{"compound": "otherwise H-covered Si(111)", "system": "reaction AsH3(g) → AsH2* + H* (dissociative adsorption) at two neighbouring top atoms (bare Si and bare Si), 1.15 nm² cell", "method": "r²SCAN+rVV10", "remark": "not checked against measurements", "adsorption energy before reaction (negative if bound) [eV]": -0.73, "reaction energy (from the separated reactants to the product) [eV]": -2.76}